Computed values

## Hf₃Ta₂GaC₂ (Cm)
PBEsol results
calculated E_g: 0.00 eV

## Ti₃Nb₃GeSi₂ (P-62m)
HSE06 results
calculated E_g: 0.00 eV